Q: What does DFT (r2SCAN) give for a Ga atom (bonded to 4 O and 1 H; to 5 O without the defect; 1.79 Å from the defect) at an O vacancy holding two H (charge +2; as one H on metal and a hydroxyl; the missing O was bonded to 3 Ga; nearest metals Ga at 1.9 Å, Ga at 2.0 Å, Ga at 2.1 Å, Zn at 3.0 Å and Ga at 3.1 Å) in amorphous gallium zinc oxide with an atomic Ga:Zn ratio of 5:1 (remark: such values missed their lab check; a learned potential made the glass; the sign means little, as η is near 1)?
A: The quadrupole coupling C_Q of ⁷¹Ga is -32.3 MHz and the field-gradient asymmetry η is 0.95.

Q: What does DFT (r2SCAN) give for a Ga atom (bonded to 5 O; to 4 O without the defect; 2.53 Å from the defect) at interstitial H (charge -1; as a hydroxyl; nearest metals Ga at 2.4 Å, Ga at 2.5 Å, Ga at 2.6 Å, Ga at 2.6 Å and In at 2.8 Å) in amorphous indium gallium oxide with an atomic In:Ga ratio of 1:2 (remark: such values missed their lab check; a learned potential made the glass; metals trap two of the electrons, and in HSE06 such forms are almost never as stable as charge +1; includes a lasting rearrangement of the glass)?
A: The quadrupole coupling C_Q of ⁷¹Ga is -16.9 MHz and the field-gradient asymmetry η is 0.82.

Q: What does LAK on r²SCAN geometries give for a Ga atom (bonded to 4 O; 3.59 Å from the defect) at an O vacancy with one H 2.8 Å away (charge -1; as H on metal; the missing O was bonded to 2 Ga and 1 Zn; the metals nearest to the vacant site are Ga at 1.5 Å, Ga at 1.5 Å, Zn at 2.6 Å, Ga at 3.5 Å and Zn at 3.5 Å) in amorphous gallium zinc oxide with an atomic Ga:Zn ratio of 2:1 (remark: such values missed their lab check; a learned potential made the glass; metals trap two of the electrons)?
A: The quadrupole coupling C_Q of ⁷¹Ga is -29.9 MHz.

Task: estimate the LAK on r²SCAN geometries result for a Ga atom (bonded to 4 O; 3.23 Å from the defect) at an O vacancy holding one H (charge -1; as H on metal; the missing O was bonded to 1 In and 2 Ga; nearest metals Ga at 1.4 Å, Ga at 1.6 Å, In at 2.4 Å, Ga at 2.9 Å and Ga at 3.4 Å) in amorphous In-Ga oxide (In:Ga = 1:5) (remark: such values missed their lab check; a learned potential made the glass; metals trap two of the electrons, and in HSE06 such forms are almost never as stable as charge +1).
Answer: quadrupole coupling C_Q of ⁷¹Ga -13.9 MHz

Task: estimate the HSE06 on r²SCAN geometries result for a Ga atom (bonded to 4 O; to 5 O without the defect; 3.85 Å from the defect) at an O vacancy (charge +2; the missing O was bonded to 2 Ga and 2 Zn; nearest metals Ga at 2.0 Å, Zn at 2.4 Å, Ga at 2.8 Å, Zn at 2.9 Å and Zn at 3.3 Å) in amorphous multicomponent oxide with In, Ga and Zn cations in a mole ratio of 1:4:1 (remark: such values missed their lab check; a learned potential made the glass).
Answer: quadrupole coupling C_Q of ⁷¹Ga 19.2 MHz

Task: estimate the HSE06 on r²SCAN geometries result for a Ga atom (bonded to 5 O; 3.37 Å from the defect) at an O vacancy (charge +2; the missing O was bonded to 2 Ga; nearest metals Ga at 2.5 Å, Ga at 2.9 Å, Ga at 3.2 Å, Ga at 3.4 Å and Ga at 3.6 Å) in amorphous form of Ga2O3 (remark: such values missed their lab check; a learned potential made the glass; includes a lasting rearrangement of the glass).
Answer: quadrupole coupling C_Q of ⁷¹Ga -21.6 MHz

Task: estimate the HSE06 on r²SCAN geometries result for a Ga atom (bonded to 5 O; 3.25 Å from the defect) at an O vacancy (charge 0; the missing O was bonded to 2 In and 2 Ga; nearest metals Ga at 1.6 Å, In at 1.8 Å, In at 2.5 Å, Ga at 2.8 Å and Zn at 2.9 Å) in amorphous In-Ga-Zn oxide (In:Ga:Zn = 2:3:1) (remark: such values missed their lab check; a learned potential made the glass).
Answer: quadrupole coupling C_Q of ⁷¹Ga -17.2 MHz